Within r2SCAN+rVV10, the Ru_3 cluster on α-cristobalite SiO2(101) with 4.9 Si-CH3 groups per nm² (lowest-energy non-flat-lying structure) is found to have a shortest Ru-Ru distance within the cluster of 2.34 Å, a shortest distance to a surface O atom of 2.40 Å, a net Bader charge on the cluster of 0.09 e, a net Hirshfeld spin moment on the cluster of 7.8 μB and an adhesion energy against the free cluster frozen in this shape (positive if bound) of 1.19 eV.